DFT results

Task: estimate the r2SCAN result for a Mg dopant on an Al site in cubic AlNi (Pm3̄m).
Answer: Bader charge of Mg 1.60 e, magnetic moment of Mg 0.0 μB, relaxation volume 3.2 Å³, shortest Mg-Ni distance 2.55 Å and shortest Mg-Al distance 2.86 Å